First-principles data

Q: What does ωB97X-D3(BJ) give for the gas-phase ligand-exchange TS for Ta(C<sub>2</sub>H<sub>5</sub>)(CH<sub>3</sub>)<sub>3</sub>Cl + Zn(C<sub>2</sub>H<sub>5</sub>)<sub>2</sub> → Ta(C<sub>2</sub>H<sub>5</sub>)<sub>2</sub>(CH<sub>3</sub>)<sub>3</sub> + Zn(C<sub>2</sub>H<sub>5</sub>)Cl (singlet reaction channel)?
A: The forming Zn–Cl bond length is 2.18 Å and the MBO of the forming Zn–Cl bond is 0.87.

Q: What does ωB97X-D3(BJ) give for the gas-phase ligand-exchange TS for ZnCl<sub>2</sub> + SiH<sub>2</sub>I<sub>2</sub> → ZnClI + SiH<sub>2</sub>ClI (singlet reaction channel)?
A: The interatomic distance R(Zn-Cl) of the cleaving bond is 2.31 Å, the Mayer bond order of the breaking Zn–Cl bond is 0.56, the interatomic distance R(Si-I) of the cleaving bond is 2.75 Å, the Mayer bond order of the breaking Si–I bond is 0.65, the forming Zn–I bond length is 2.52 Å and the MBO of the forming Zn–I bond is 0.77.